First-principles data

formula & system & method & remark & lower bound on log10 of the ratio of uptake rates, Cu(111) to SiOCH, at 350 °C & upper limit of the log10 uptake-rate ratio Cu(111)/SiOCH at 350 °C \\
\hline
bare Cu(111) versus methylated amorphous SiO2 (a model of SiOCH), with 2.8 Si-CH3 and 1.4 OH per nm² & initial uptake of RuO4 after the inhibitor 1-hexyne (100 Pa; a full layer wherever it stays), precursor at 10 Pa & transition-state theory on rev-vdW-DF2//r2SCAN+rVV10 (no better than guessing on published processes) & this method missed its lab check on sticking probabilities; first steps on ideal surfaces, not a film's selectivity; one patch of a glass that a learned potential made; the limits are for a further step that takes 1 s or no time; the slab may have a lower form; this approach missed its lab check on selectivity; uptake on Cu(111) is rough; uptake on SiOCH may be too low & 2.2 & 4.3 \\